{"formula": "gas-phase dissociative ionization e⁻ + P2 → P⁺ + P + 2 e⁻", "case": "parent molecule: diphosphorus", "xc": "PBE0-D3(BJ)//ωB97X-D3(BJ)", "remark": "not checked against measurements", "thermochemical onset at 0 K [eV]": 15.32}
{"formula": "reaction SiCl2(AsH3)(g) + e⁻ → SiCl2⁺(g) + AsH3(g) + 2e⁻", "xc": "PBE0-D3(BJ)//ωB97X-D3(BJ)", "remark": "not checked against measurements", "thermochemical onset at 0 K [eV]": 9.79}
{"formula": "gas-phase ion-pair formation e⁻ + GeCl3(NMe2) → GeCl3⁻ + NMe2⁺ + e⁻", "xc": "r2SCAN-D4//ωB97X-D3(BJ)", "remark": "not checked against measurements; a ground state's spin is unsure; the ion is taken intact, though it has a lower isomer", "thermochemical onset at 0 K [eV]": 7.65}
{"formula": "reaction AlH3(NH3)(g) + e⁻ → AlH3⁺(g) + NH3(g) + 2e⁻", "xc": "PBE0-D3(BJ)//ωB97X-D3(BJ)", "remark": "not checked against measurements", "thermochemical onset at 0 K [eV]": 11.39}
{"formula": "gas-phase dissociative electron attachment e⁻ + Sb(vinyl)2 → Sb(vinyl) + C2H3⁻", "xc": "PBE0-D3(BJ)//ωB97X-D3(BJ)", "remark": "not checked against measurements", "thermochemical onset at 0 K [eV]": 2.18}
{"formula": "reaction GaCl2(OH)(g) + e⁻ → GaCl2⁺(g) + OH(g) + 2e⁻", "xc": "r2SCAN-D4//ωB97X-D3(BJ)", "remark": "not checked against measurements", "thermochemical onset at 0 K [eV]": 12.35}
{"formula": "electron-induced heterolytic cleavage SOF2 → SF2⁺ + O⁻ in the gas phase", "xc": "CCSD(T)//ωB97X-D3(BJ)", "remark": "not checked against measurements", "thermochemical onset at 0 K [eV]": 14.13}
{"formula": "gas-phase dissociative ionization e⁻ + IrCp(CNMe) → IrCp⁺ + CNMe + 2 e⁻", "case": "CNMe: methyl isocyanide", "xc": "ωB97M-V//ωB97X-D3(BJ)", "remark": "not checked against measurements; a ground state's spin is unsure", "thermochemical onset at 0 K [eV]": 9.18}
{"formula": "H-atom loss on electron ionization of gaseous SiH(OH) (products: Si(OH)⁺ + H + 2 e⁻)", "xc": "r2SCAN-D4//ωB97X-D3(BJ)", "remark": "not checked against measurements", "thermochemical onset at 0 K [eV]": 9.82}
{"formula": "electron-induced heterolytic cleavage HONO → N(OH)⁺ + O⁻ in the gas phase", "case": "parent molecule: nitrous acid", "xc": "PBE0-D3(BJ)//ωB97X-D3(BJ)", "remark": "not checked against measurements", "thermochemical onset at 0 K [eV]": 13.87}
{"formula": "gas-phase dissociative electron attachment e⁻ + Se(tBu)Cl → SeCl⁻ + tBu", "xc": "PBE0-D3(BJ)//ωB97X-D3(BJ)", "remark": "not checked against measurements", "thermochemical onset at 0 K [eV]": 0.08}
{"formula": "electron-induced dipolar dissociation of gaseous Mg(NH2)2 into Mg(NH2)⁺ and NH2⁻", "xc": "CCSD(T)//ωB97X-D3(BJ)", "remark": "not checked against measurements", "thermochemical onset at 0 K [eV]": 9.99}
{"formula": "gas-phase dissociative ionization e⁻ + ZnCl(hfac) → ZnCl⁺ + hfac + 2 e⁻", "case": "hfac: hexafluoroacetylacetonato", "xc": "r2SCAN-D4//ωB97X-D3(BJ)", "remark": "not checked against measurements", "thermochemical onset at 0 K [eV]": 13.33}
{"formula": "gas-phase dissociative ionization e⁻ + GeMe(OH) → GeMe⁺ + OH + 2 e⁻", "xc": "ωB97M-V//ωB97X-D3(BJ)", "remark": "not checked against measurements", "thermochemical onset at 0 K [eV]": 11.27}
{"formula": "gas-phase ion-pair formation e⁻ + InMe3(OH2) → InMe3⁻ + H2O⁺ + e⁻", "xc": "B2GP-PLYP-D3(BJ)//ωB97X-D3(BJ)", "remark": "not checked against measurements", "thermochemical onset at 0 K [eV]": 12.66}
{"formula": "gas-phase ion-pair formation e⁻ + InBr3(py) → InBr3⁻ + pyridine⁺ + e⁻", "case": "py: pyridine", "xc": "ωB97M-V//ωB97X-D3(BJ)", "remark": "not checked against measurements", "thermochemical onset at 0 K [eV]": 8.02}